DFT results

- nickel interstitial in amorphous Al₂SiO₅, in the +1 charge state, mean over the most stable site of each cell: r2SCAN meta-GGA (remark: a learned potential made the glass) Bader charge on the Ni atom 0.73 e, total spin magnetic moment 1 μB